{"compound": "avogadrite (KBF4)", "space_group": "Pnma", "method": "r²SCAN", "pressure shift rate of the highest-frequency vibrational mode [cm-1/GPa]": 3.0, "−d ln ω_max/d ln V": 0.06, "smallest Gruneisen parameter of phonon modes at 50 cm-1 and above": 0.02, "bulk modulus (K) [GPa]": 24}
{"compound": "Ga2Ge2O7", "space_group": "P21/c", "method": "r²SCAN", "pressure shift rate of the highest-frequency vibrational mode [cm-1/GPa]": 7.3, "−d ln ω_max/d ln V": 0.79, "smallest Gruneisen parameter of phonon modes at 50 cm-1 and above": -10.8, "bulk modulus (K) [GPa]": 112}
{"compound": "orthorhombic Ga", "space_group": "No. 63", "method": "r²SCAN", "pressure shift rate of the highest-frequency vibrational mode [cm-1/GPa]": 5.8, "−d ln ω_max/d ln V": 1.89, "smallest Gruneisen parameter of phonon modes at 50 cm-1 and above": 1.89, "bulk modulus (K) [GPa]": 61, "experiment": "Ga (α, Cmce): bulk modulus 56.9 GPa"}
{"compound": "NdNi2Al3", "space_group": "P6/mmm", "method": "r²SCAN", "pressure shift rate of the highest-frequency vibrational mode [cm-1/GPa]": 6.8, "−d ln ω_max/d ln V": 1.74, "smallest Gruneisen parameter of phonon modes at 50 cm-1 and above": 0.21, "bulk modulus (K) [GPa]": 116}
{"compound": "tetragonal Ag3SbS4", "space_group": "No. 121", "method": "r²SCAN", "pressure shift rate of the highest-frequency vibrational mode [cm-1/GPa]": 6.6, "−d ln ω_max/d ln V": 1.05, "smallest Gruneisen parameter of phonon modes at 50 cm-1 and above": 0.3, "bulk modulus (K) [GPa]": 54}
{"compound": "Zn2GeSiN4", "space_group": "I-4", "method": "r²SCAN", "pressure shift rate of the highest-frequency vibrational mode [cm-1/GPa]": 4.6, "−d ln ω_max/d ln V": 1.11, "smallest Gruneisen parameter of phonon modes at 50 cm-1 and above": 0.54, "bulk modulus (K) [GPa]": 202}
{"compound": "tetragonal CdZnSe2", "space_group": "No. 115", "method": "r²SCAN+rVV10", "pressure shift rate of the highest-frequency vibrational mode [cm-1/GPa]": 7.3, "−d ln ω_max/d ln V": 2.17, "smallest Gruneisen parameter of phonon modes at 50 cm-1 and above": -2.4, "bulk modulus (K) [GPa]": 60}
{"compound": "ZnTa2O6", "space_group": "P42/mnm", "method": "r²SCAN", "pressure shift rate of the highest-frequency vibrational mode [cm-1/GPa]": 4.5, "−d ln ω_max/d ln V": 1.04, "smallest Gruneisen parameter of phonon modes at 50 cm-1 and above": -5.8, "bulk modulus (K) [GPa]": 205}
{"compound": "hexagonal SrAlGe", "space_group": "No. 187", "method": "r²SCAN", "pressure shift rate of the highest-frequency vibrational mode [cm-1/GPa]": 7.5, "−d ln ω_max/d ln V": 1.02, "smallest Gruneisen parameter of phonon modes at 50 cm-1 and above": 1.02, "bulk modulus (K) [GPa]": 49}
{"compound": "monoclinic RbTa(PO4)2", "space_group": "No. 12", "method": "r²SCAN", "pressure shift rate of the highest-frequency vibrational mode [cm-1/GPa]": 6.1, "−d ln ω_max/d ln V": 0.11, "smallest Gruneisen parameter of phonon modes at 50 cm-1 and above": -1.0, "bulk modulus (K) [GPa]": 24}
{"compound": "orthorhombic Sr2ZnMoN4", "space_group": "No. 59", "method": "r²SCAN", "pressure shift rate of the highest-frequency vibrational mode [cm-1/GPa]": 5.4, "−d ln ω_max/d ln V": 0.59, "smallest Gruneisen parameter of phonon modes at 50 cm-1 and above": -0.13, "bulk modulus (K) [GPa]": 102}
{"compound": "cubic Ni2Zn3Si", "space_group": "No. 227", "method": "r²SCAN", "pressure shift rate of the highest-frequency vibrational mode [cm-1/GPa]": 5.0, "−d ln ω_max/d ln V": 1.67, "smallest Gruneisen parameter of phonon modes at 50 cm-1 and above": 0.77, "bulk modulus (K) [GPa]": 152}